## Co segregated at the Σ5 (310)[001] symmetric tilt grain boundary in fcc Rh, one solute atom per 0.91 nm²
GGA-PBEsol results
remark: the same calculation in r2SCAN missed its lab check
segregation energy at the most stable site, relative to a substitutional site in bulk Rh (negative = favorable segregation): -0.19 eV